Computed values

- TaNi2 (I4/mmm, no. 139), +2.25% biaxial strain in the (100) plane, other dimensions held: GGA-PBE ⟨dNN⟩ 2.632 angstrom, shortest Ta nearest-neighbour distance 2.632 angstrom, longest Ta–X distance (X = first-shell neighbor) 2.705 angstrom
- HfZr3O8 (P1, no. 1), +3% uniaxial strain along [001], other dimensions held: GGA-PBE ⟨dNN⟩ 2.090 angstrom, shortest Hf nearest-neighbour distance 2.047 angstrom, longest Hf–X distance (X = first-shell neighbor) 2.346 angstrom
- Sn3SiSe8 (P-3m1, no. 164), -2.25% biaxial strain in the (0001) plane, other dimensions held: PBE+D3(BJ) ⟨dNN⟩ 2.640 angstrom, shortest Se nearest-neighbour distance 2.528 angstrom, longest Se–X distance (X = first-shell neighbor) 2.678 angstrom
- YTiO3 (Pm-3m, no. 221), on the lattice of YAlO3: GGA-PBE ⟨dNN⟩ 2.013 angstrom, average Ti-site bond length (6 nearest neighbors) 1.859 angstrom
- titanium(III) nitride (TiN), on the lattice of GaN: r²SCAN ⟨dNN⟩ 2.112 angstrom, average Ti-site bond length (6 nearest neighbors) 2.112 angstrom
- Ga2AlAs3 (Imm2, no. 44), +2% biaxial strain in the (001) plane, other dimensions held: GGA-PBEsol ⟨dNN⟩ 2.485 angstrom, shortest As nearest-neighbour distance 2.484 angstrom, longest As–X distance (X = first-shell neighbor) 2.492 angstrom
- Al3InN4 (P-43m, no. 215), on the lattice of InGa3N4: GGA-PBE ⟨dNN⟩ 2.002 angstrom, average Al-site bond length (4 nearest neighbors) 1.977 angstrom
- α-trisilicon tetranitride, -1.5% uniaxial strain along [11-20], other dimensions held: GGA-PBEsol ⟨dNN⟩ 1.724 angstrom, shortest N nearest-neighbour distance 1.718 angstrom, longest N–X distance (X = first-shell neighbor) 1.748 angstrom
- Hf2N (P42/mnm), +3% uniaxial strain along [001], other dimensions held: GGA-PBE ⟨dNN⟩ 2.230 angstrom, shortest N nearest-neighbour distance 2.230 angstrom, longest N–X distance (X = first-shell neighbor) 2.282 angstrom
- Ba2Zr2N3F3 (P4mm, no. 99), -1.5% biaxial strain in the (001) plane, other dimensions held: GGA-PBE ⟨dNN⟩ 2.244 angstrom, shortest N nearest-neighbour distance 1.913 angstrom, longest N–X distance (X = first-shell neighbor) 2.153 angstrom
- Fe2Co3Ni2 (I4mm, no. 107), +3.6% uniaxial strain along [110], other dimensions held: GGA-PBE ⟨dNN⟩ 2.487 angstrom, shortest Co nearest-neighbour distance 2.450 angstrom, longest Co–X distance (X = first-shell neighbor) 2.615 angstrom
- InVO4 (I41/a), on the lattice of YVO4: GGA-PBEsol ⟨dNN⟩ 1.835 angstrom, average In-site bond length (8 nearest neighbors) 2.337 angstrom
- HfZrS4, freestanding sheet, -3% biaxial strain in its plane: r²SCAN ⟨dNN⟩ 2.525 angstrom, thickness between the outermost atoms 2.991 angstrom, shortest Hf nearest-neighbour distance 2.516 angstrom, longest Hf–X distance (X = first-shell neighbor) 2.521 angstrom
- Fe2Co3Ni3 (P4mm), +1% uniaxial strain along [001], other dimensions held: GGA-PBEsol ⟨dNN⟩ 2.462 angstrom, shortest Fe nearest-neighbour distance 2.455 angstrom, longest Fe–X distance (X = first-shell neighbor) 2.497 angstrom
- TaVC2 (P-6, no. 174), on the lattice of TaNbC2: r²SCAN ⟨dNN⟩ 2.167 angstrom, average V-site bond length (6 nearest neighbors) 2.182 angstrom
- H2ZnSiO4 (Pm), on the lattice of H2CdSiO4: GGA-PBEsol ⟨dNN⟩ 1.404 angstrom, average Zn-site bond length (14 nearest neighbors) 2.495 angstrom
- Fe5CoNi4 (C2/m, no. 12), +4.5% shear strain between [010] and [001]: GGA-PBE ⟨dNN⟩ 2.474 angstrom, shortest Co nearest-neighbour distance 2.477 angstrom, longest Co–X distance (X = first-shell neighbor) 2.607 angstrom
- WN (P63/mmc), -4.5% biaxial strain in the (0001) plane, other dimensions held: GGA-PBEsol ⟨dNN⟩ 2.107 angstrom, shortest W nearest-neighbour distance 2.092 angstrom, longest W–X distance (X = first-shell neighbor) 2.152 angstrom
- CuSn5O6, sheet: GGA-PBEsol ⟨dNN⟩ 2.104 angstrom, thickness between the outermost atoms 2.534 angstrom, a-axis lattice constant 3.924 angstrom, unit-cell parameter b 10.87 angstrom, average Cu-site bond length (4 nearest neighbors) 1.926 angstrom
- SnPS3 (P21/c), +1.5% biaxial strain in the (001) plane, other dimensions held: GGA-PBE ⟨dNN⟩ 2.185 angstrom, shortest S nearest-neighbour distance 2.032 angstrom, longest S–X distance (X = first-shell neighbor) 2.054 angstrom
- WMoS4 (P-6m2, no. 187), +2.4% biaxial strain in the (0001) plane, other dimensions held: PBE+D3(BJ) ⟨dNN⟩ 2.421 angstrom, shortest S nearest-neighbour distance 2.417 angstrom, longest S–X distance (X = first-shell neighbor) 2.424 angstrom
- rock-salt InN (Fm-3m), on the lattice of ZrN: GGA-PBE ⟨dNN⟩ 2.298 angstrom, average In-site bond length (6 nearest neighbors) 2.298 angstrom
- In3GaTe2Se2 (Cm), -1.5% uniaxial strain along [100], other dimensions held: PBE+D3(BJ) ⟨dNN⟩ 2.648 angstrom, shortest Te nearest-neighbour distance 2.688 angstrom, longest Te–X distance (X = first-shell neighbor) 2.835 angstrom
- CoPtSi2 (Pmc2_1, no. 26), +2.25% shear strain between [100] and [010]: GGA-PBEsol ⟨dNN⟩ 2.288 angstrom, shortest Co nearest-neighbour distance 2.253 angstrom, longest Co–X distance (X = first-shell neighbor) 2.870 angstrom